Cr migration by the interstitial mechanism in HfZrO4 (Pc) (an ordered alloy, path: the lowest for long-range travel along one line, charge +3) was studied in r²SCAN (remark: a rival form or path lies close; the supercell may bias an open shell's anisotropy; not checked against measurements), where its ∂Em/∂ε_biax in the (001) plane, tensile strain positive equals 81 meV/% and its strain derivative of the migration barrier for uniaxial stress along [100] (tensile strain positive) equals 57 meV/%.
Within GGA-PBEsol, interstitial Cr (Cr_i) diffusion in quartz (silicon dioxide) (P3_221) (path: the lowest for long-range travel along one line, charge 0) (remark: a rival form or path lies close; the supercell may bias an open shell's anisotropy; not checked against measurements) is found to have a ∂Em/∂ε_biax in the (001) plane, tensile strain positive of -14 meV/%, a smallest signed change in migration barrier per unit tensile strain over all orientations, uniaxial stress along [100] of -10 meV/% and a max. dE_m/dε over orientations (uniaxial stress ∥ [100], tensile ε > 0) of 1 meV/%.
Within HSE, diffusion of Si-site Te via Si vacancies in 4H-carborundum (P6_3mc) (path: the lowest for long-range travel within one plane, charge +1) (remark: a rival form or path lies close; the supercell may bias an open shell's anisotropy; not checked against measurements) is found to have a ∂Em/∂ε_biax in the (001) plane, tensile strain positive of -344 meV/%, a smallest signed change in migration barrier per unit tensile strain over all orientations, uniaxial stress along [100] of -214 meV/% and a max. dE_m/dε over orientations (uniaxial stress ∥ [100], tensile ε > 0) of -7 meV/%.